When a (112̄0) slab of Al₄As₄GaSb (#160) (slab thickness = 4.1 Å) is calculated with DFT (PBEsol), the ionization potential (IP) is 5.4 eV.